DFT results

Within r²SCAN, an α-In2Se3-type monolayer of Ga2SeTe2 (Se-Ga-Te-Ga-Te from the bottom) (the polar form is the one with its fourfold metal below, in a form with both metals fourfold, on its own relaxed lattice) (remark: not checked against measurements; rough, as the gap is nearly or fully closed; the gap closes away from the polar form, so it's sensitive to the k-mesh; the polar form is unstable) is found to have an energy relative to the polar form of -114.94 meV per 5-atom cell.
Within r2SCAN+rVV10, Ga2SSe2 quintuple layer of α-In2Se3 type (Se-Ga-Se-Ga-S from the top) (the polar form is the one with its fourfold metal below, lowest form kept from a search in a 2×2 cell, on the polar form's lattice, space group Pm) (remark: not checked against measurements; only roughly relaxed, and may have returned to the polar or another known form) is found to have an energy relative to the polar form of 25.00 meV per 5-atom cell, a magnitude of the electrostatic potential step across it of 0.99 V and a thickness between its outer atomic planes of 7.44 Å.
Within DFT-LDA, an α-In2Se3-type monolayer of In2Te3 (in a form with sixfold metals and the middle anion off-centre, on its own relaxed lattice) (remark: not checked against measurements; the gap closes away from the polar form, so it's sensitive to the k-mesh) is found to have an energy relative to the polar form of -14.13 meV per 5-atom cell.
Within GGA-PBEsol, an α-In2Se3-type monolayer of Ga2Se2Te (Se-Ga-Se-Ga-Te from the bottom) (the polar form is the one with its fourfold metal below, in a form with the polarity reversed, on its own relaxed lattice) (remark: not checked against measurements; rough, as the gap is nearly or fully closed; the gap closes away from the polar form, so it's sensitive to the k-mesh) is found to have an energy relative to the polar form of 27.40 meV per 5-atom cell.
AlInTe3 quintuple layer of α-In2Se3 type (Te-In-Te-Al-Te from the top) (the polar form is the one with its fourfold metal below, in a form with sixfold metals and the middle anion centred (AbCaB), on the polar form's lattice) was studied in GGA-PBEsol (remark: not checked against measurements; the gap closes away from the polar form, so it's sensitive to the k-mesh), where its energy relative to the polar form equals 134.44 meV per 5-atom cell.